Simulation summary

[HISS] Sc4Rh2CoPd(10-10) surface [R-3m], 6.5 Å thick: DOS within ~0.2 eV of EF = 0.420 states/eV per atom
[r²SCAN+rVV10] Mg4Rh2Ag3 [P-3m1], (0001) surface, 8.4 Å film: DOS within ~0.2 eV of EF = 0.349 states/eV per atom
[HISS] Fe4Co3Pd(100) surface [I4/mmm], 7.7 Å thick: DOS within ~0.2 eV of EF = 0.166 states/eV per atom, spin polarisation of the electronic states near the Fermi level = 19.58 %, largest atomic spin magnetic moment = 3.431 μB
[r²SCAN+D3(BJ)] Zr6AlAs2 [P-62m], (10-10) surface, 19.0 Å film: DOS within ~0.2 eV of EF = 0.693 states/eV per atom
[PBEsol] Ta2W2C3Si [C2/m]: DOS within ~0.2 eV of EF = 0.391 states/eV per atom, GH = 75.27 GPa, polycrystalline Young's modulus (Hill) = 201.3 GPa, ν (Hill average) = 0.337, longitudinal wave velocity of the polycrystalline aggregate = 4.749 km s⁻¹, vt (polycrystal) = 2.353 km s⁻¹
[PBEsol] Fe5Pt(11-20) surface [R-3m], 3.9 Å thick (remark: not the ground state): DOS within ~0.2 eV of EF = 0.991 states/eV per atom, largest atomic spin magnetic moment = 2.994 μB
[r2SCAN] PrFe2Si2 [I4/mmm] (remark: doubtful: it relaxed to a cell whose proportions differ from the given one's by over 8%): DOS within ~0.2 eV of EF = 1.186 states/eV per atom, spin polarisation of the electronic states near the Fermi level = 71.47 %, largest atomic spin magnetic moment = 2.594 μB
[LDA] VSn2 [P6222]: DOS within ~0.2 eV of EF = 0.898 states/eV per atom, spin polarisation of the electronic states near the Fermi level = 3.43 %, largest atomic spin magnetic moment = 0.065 μB
[PBEsol] BaIrNiCu(11-20) surface [R3m], 6.3 Å thick: DOS within ~0.2 eV of EF = 1.319 states/eV per atom
[N12] BaSr2Zn, film with its surfaces parallel to the (110) planes, thickness: approx. 8 Å, indexing: ordered cell, substitution: Ca for outermost Ba (remark: doubtful): DOS within ~0.2 eV of EF = 1.158 states/eV per atom
[r²SCAN+rVV10] Y3IrNi2Al3(10-10) surface [P-62m], 12.1 Å thick: DOS within ~0.2 eV of EF = 0.795 states/eV per atom
[PBEsol] Nb2Se, film with its surfaces parallel to the (100) planes, roughly 14 Å in thickness, outermost Nb sites occupied by Sb: DOS within ~0.2 eV of EF = 0.449 states/eV per atom
[r2SCAN] Sc6Zr2Ag, (10-10) film, about 15 Å thick (on the ordered crystal's own axes), with Lu for the outermost Sc: DOS within ~0.2 eV of EF = 1.303 states/eV per atom
[r²SCAN+SOC] NbPtGe [Pnma], (001) surface, 15.0 Å film: DOS within ~0.2 eV of EF = 0.585 states/eV per atom
[PBEsol] Sn5Se5S(100) surface [C2/m], 18.3 Å thick: DOS within ~0.2 eV of EF = 0.456 states/eV per atom
[r2SCAN] W2Mo, film with its surfaces parallel to the (101) planes, ~12 Å thick ({310} of the parent cubic lattice): DOS within ~0.2 eV of EF = 0.705 states/eV per atom